* VNi₈Si₂ (Immm): r2SCAN meta-GGA modulus of rigidity 95 GPa, Young's modulus E 250 GPa